Calculated properties

K2YO6I in Fm-3m by DFT-PBEsol -> bulk modulus B0 126 GPa
BaCa4O5 in C2/m by DFT-PBEsol -> one-third of the trace of the high-frequency dielectric tensor 4.006, n_avg (long-wavelength limit, mean over directions) 2.002
In4P3As in P3m1 by DFT-PBEsol (remark: doubtful: the gap is so narrow that the bands may be inverted) -> me* 0.03 m_0
CrAs2 in Pnnm by DFT-r2SCAN (remark: not the ground state; doubtful: it relaxed to a cell whose proportions differ from the given one's by over 8%; without LO-TO splitting) -> highest Γ-point phonon frequency 286 cm^-1
RbSc2Cl7 in Cmmm, -1.5% (001) biaxial strain by DFT-r2SCAN -> strain energy 3.945 meV per atom, average of the two in-plane principal stresses (tension taken as positive) -1.649 GPa
BaSr2As2 in P-3m1 by revPBE0 -> average volume per atom 37.2 Å³ per atom
LaRuZnB2 in I-4m2 by DFT-r2SCAN -> mass density 7.203 g/cm^3, average nearest-neighbor distance ⟨dNN⟩ 2.340 Å, unit-cell parameter a 3.657 Å, lattice constant c 11.27 Å, average of the 4 shortest interatomic distances from the Zn site 2.155 Å
MgZrN2 in R-3m, P = 10 GPa by sX-LDA -> theoretical minimum vertical band gap 2.824 eV
Y2ZrP3 in Fmmm by HISS+SOC -> theoretical bandgap 0.00 eV
BeSiAs2 in Pna21 by DFT-PBEsol (remark: doubtful) -> static k value 11.7
RuRh4Co5 in P4/mmm by DFT-PBEsol (remark: doubtful: it relaxed to a cell whose proportions differ from the given one's by over 8%; without LO-TO splitting) -> highest Γ-point phonon frequency 224 cm^-1
SrMgZnGa2 in I-4m2, at 1 GPa by vdW-DF3-opt1 -> near-Fermi-level density of states (DOS, window half-width ≈ 0.2 eV) 0.416 states/eV per atom